Formula  Symmetry  Theory  Remark  Maximum zone-center phonon frequency (no LO-TO splitting) [cm⁻¹]
La3O  P6322  SevenNet-l3i5 (machine-learned potential)  without LO-TO splitting  261
Rb2NaBi  P63/mmc  PBEsol  without LO-TO splitting  133
BaGaO3  Pm-3m  PBEsol  without LO-TO splitting  510
tetragonal TlSe  -  r2SCAN  without LO-TO splitting  194